Computed values

elementary step CH₂C(CH₂)CH₂O* + * → CH₂C(CH₂)CHO* + H* on Ru(0001) by RPBE//rev-vdW-DF2 => forward activation barrier from the adsorbed reactant 0.31 eV
zinc-blende GeSi [F-43m], In on Ge's site by r2SCAN => N_unpaired (q = 0) 1, N_unpaired (q = -1) 0.0, local magnetic moment on the In atom in charge state 0, within its PAW sphere 0.06 μ_B
gaseous WCl5(OEt)⁻, doublet, anion of: pentachloro(ethoxo)tungsten by ωB97X-D3(BJ) => highest Hirshfeld spin population among the chlorine atoms 0.06, Hirshfeld spin on the OEt group -0.02
HfO₂(1̄11) (monoclinic, clean surface), O atom (bonded to C, and to Hf of the surface; one of 2 alike) of intact adsorbed CO2, coverage 0.76 per nm² by r2SCAN on r2SCAN+rVV10 geometries => ground-state q_Bader(O) -1.23 e, Bader charge on core-ionised O, counting the hole's positive charge -0.70 e, change in adsorbate Bader electron population from the ground state to the core-hole state (overestimates electron transfer) 0.36, range (max − min) of O 1s shifts over like atoms in the initial-state approximation 0.13 eV
bixbyite In₂O₃ [Ia3̄, no. 206], Pd incorporated on the In sublattice (PdIn), S6-symmetric In site, charge +1, no free-carrier scattering, 1e20 defects/cm³ by PBEsol (partly with r2SCAN force constants) + T-matrix and Boltzmann transport (remark: the same calculation in r2SCAN missed its lab check on dopants that give free carriers) => LTC at 300 K with the defect modelled solely by its mass difference ΔM 12.8 W m-1 K-1
gaseous TeOF, name: fluorooxotellurium by CCSD(T)//ωB97X-D3(BJ) => adiabatic electron affinity 1.98 eV
gas-phase reaction Nb(NtBu)Me3 → Nb(NtBu)Me2 + Me by a collision-limit estimate on ωB97M(2)//PBE0-D3(BJ) (remark: not checked against measurements) => log10 of the upper-bound first-order rate constant (s⁻¹) in the high-pressure limit at 200 °C -15.4, log10 of the upper-bound first-order rate constant (s⁻¹) in the high-pressure limit at 300 °C -9.5, log10 of the upper-bound first-order rate constant (s⁻¹) in the high-pressure limit at 400 °C -5.3
the aqueous cleavage of the Si-O bond of Si(OH)2F-OSi(OH)3 (a cluster model of SiO2) by water (helped by H3PO4), 3 further explicit waters, etchant at 1 mol/L, an alternative to the lowest path found, associative path by r2SCAN-D4/SMD//B3LYP-D4 (remark: this method missed its lab check) => Gibbs free energy of activation ΔG‡ at 25 °C for the greatest climb from the reactants or any previously reached minimum 46.1 kJ/mol